Computed values

Within r2SCAN, Ta7MoSi4 (space group C2) (middle pair) is found to have a minimum Mo–Mo separation of 3.313 Å.